DFT results

Formula, Symmetry, Case, Method, Remark, Result
Ag2Cu3Al5 (010), "C2/m, No. 12", 8.3 Å thin film, revPBE+D3(BJ), -, workfunction 4.5 eV
GaAlN2, -, "(110)-oriented film, film thickness ~10 Å, {100}-oriented with respect to the parent cubic axes, B in place of the outermost Al", PBEsol, -, mean nearest-neighbour (NN) spacing 1.907 Å; thickness excluding van der Waals radii 8.450 Å; separation between a replacement atom and the closest atom in the rest of the thin film 1.500 Å
SrAs2O6, P-31m, "(11-20) surface, 9.8 Å film", PBEsol, -, ionization potential 7.3 eV
TiSn2S6, "P-3m1, No. 164", -, LDA, -, computed width of the largest electronic gap close to E_F 0.283 eV; computed electronic gap between occupied and empty levels 0.283 eV
SrBi2O6, P-31m, "(11-20) surface, 5.6 Å film", LDA, -, electron affinity χ 6.4 eV
β-bismuth tetratitanate, -, "substitutional lead on the bismuth site (PbBi), 1 out of 4", LDA, doubtful: it includes the strain energy of another functional's geometry, substitution energy E_sub 1.1 eV
Lu2VAsS8, "I-4m2, No. 119", -, SevenNet-0 (machine-learned potential), -, bulk modulus 41 GPa
HfZrO4, P21, "(001) surface, 10.4 Å film", PBEsol, -, electron affinity χ 1.5 eV
Cu2InAlO4, "C2/m, No. 12", -, WC, doubtful, m_h* (harmonic average over directions) 3.402 m₀
NaAgO (110), "F-43m, No. 216", 4.0 Å thin film, PBE+D3(BJ), -, electron affinity χ 4.1 eV
Cu2InGaSe4, "I-4, No. 82", "substitutional cadmium on the copper site (CdCu) (site 1 of 2), 1 out of 8", PBEsol, -, unit-cell edge length a 5.729 Å; cell length c 11.47 Å; ⟨d⟩ from the doped site to its 4 NNs 2.633 Å; volumetric strain based on volume per atom 3.073 %
SrPbHfTiO6, "I-4, No. 82", -, SevenNet-0+D3(BJ) (machine-learned potential), -, heat of formation -3.0 eV/atom